Calculated properties

Mg3SeS2 in Cc
functional: DFT-r2SCAN
ρ: 2.51 g/cc
E_compound − E_competing phases: 27 meV/atom
cohesive energy per atom: 3.84 eV atom⁻¹

La2NiO4 in P42/ncm
functional: r²SCAN+U
ρ: 6.95 g/cc
E_compound − E_competing phases: 10 meV/atom
observed: La2NiO4 (Fmmm): density = 7.02 g/cm³ (powder, 298 K, from literature cell parameters, X-ray density)